crystal	system	theory	remark	average Zn 2p chemical shift at 23 zinc sites from the mean zinc binding energy in the defect-free film [eV]	lowest Zn 2p binding energy shift among 23 Zn sites with respect to the Zn average in the defect-free film [eV]	ΔBE(Zn 2p) relative to the Zn mean in the defect-free film (max of 23 Zn sites) [eV]	Zn 2p core-level shift (CLS) averaged over the 4 sites with 2 O as bonded neighbours and referenced to the mean Zn binding energy in the defect-free film [eV]	Zn 2p core-level shift (CLS) averaged over the 18 sites with 3 O as bonded neighbours and referenced to the mean Zn binding energy in the defect-free film [eV]
amorphous oxide of Ga and Zn in the atomic ratio 1:1	metal with a share of the trapped electrons at an O vacancy holding one H (charge -1; with two electrons trapped on metals)	HSE06 ΔSCF on r2SCAN geometries	not checked against measurements; a learned potential made the glass; without the cell's charged background, about 0.2 eV higher per unit of positive charge; some sites may ionize in a larger cell; some sites aren't minima in HSE06; some sites include a lasting rearrangement of the glass	-0.16	-0.81	0.59	0.26	-0.26